## InGaZnO4 (amorphous, low density, 4.75 g/cm³), O atom (bonded to 1 In, 1 Ga and 2 Zn; 3.10 Å from the defect) at an O vacancy holding one H (charge +1; as H on metal; the missing O was bonded to 3 In; nearest metals In at 1.9 Å, In at 2.1 Å, In at 2.1 Å, Zn at 3.2 Å and Zn at 3.4 Å)
HSE06 on r²SCAN geometries results
remark: such values missed their lab check; a learned potential made the glass
quadrupole coupling C_Q of ¹⁷O: 3.93 MHz